DFT results

Task: estimate the PET-MAD-S 1.6 (machine-learned potential) result for BiPb (Pm-3m).
Answer: energy of formation 0.11 eV/atom

Task: estimate the r²SCAN+rVV10 result for ordered Si0.5Ge0.5S0.25Se1.75 (Cm) (remark: doubtful: it includes the strain energy of another functional's geometry).
Answer: energy of formation -0.29 eV/atom

Task: estimate the GGA-PBE result for VTi2Hf2Si3 (Pm).
Answer: energy of formation -0.50 eV/atom

Q: What does MACE-MPA-0 (machine-learned potential) give for NiCoMoSi6 (I4mm)?
A: The energy of formation is -0.27 eV/atom.

Q: What does AM05 give for InGaAl2P4 (Pmm2) (remark: doubtful: it includes the strain energy of another functional's geometry)?
A: The energy of formation is -0.41 eV/atom.

Task: estimate the MACE-MPA-0 (machine-learned potential) result for ordered CsPbCl1.5I1.5 (P-4m2).
Answer: energy of formation -1.36 eV/atom

Task: estimate the LDA result for a two-dimensional (2D) nanosheet of ZrSeTe (remark: doubtful: it includes the strain energy of another functional's geometry).
Answer: energy of formation -0.90 eV/atom

Task: estimate the r²SCAN result for PtTaSi4 (Amm2) (remark: doubtful: it includes the strain energy of another functional's geometry).
Answer: energy of formation -0.05 eV/atom

Task: estimate the MACE-MPA-0 (machine-learned potential) result for ordered AlP0.5As0.5 (R-3m).
Answer: energy of formation -0.28 eV/atom

Q: What does SevenNet-l3i5 (machine-learned potential) give for PbSrTi2O6 (Amm2)?
A: The energy of formation is -2.72 eV/atom.

Task: estimate the GGA-PBEsol result for yttrium niobate (P2_1/c) (remark: doubtful: it includes the strain energy of another functional's geometry).
Answer: energy of formation -3.10 eV/atom

Q: What does GGA-PBEsol give for ordered Zr0.75Hf0.25O2 (Pmmm)?
A: The energy of formation is -3.55 eV/atom.

Q: What does GGA-PBE give for MnCa6N5 (P6_3/mcm) (spin-polarized, FM) (remark: doubtful: it includes the strain energy of another functional's geometry)?
A: The energy of formation is -1.09 eV/atom.

Task: estimate the r²SCAN result for Al3Ga2InAs6 (Pm).
Answer: energy of formation -0.52 eV/atom

Q: What does WC give for NbCo2Pt (P4/mmm)?
A: The energy of formation is -0.40 eV/atom.

Task: estimate the GGA-PBE result for cubic barium zirconate (Pm-3m) (remark: doubtful: it includes the strain energy of another functional's geometry).
Answer: energy of formation -3.28 eV/atom
As measured, it has a formation enthalpy of -1779.5 kJ/mol (298 K).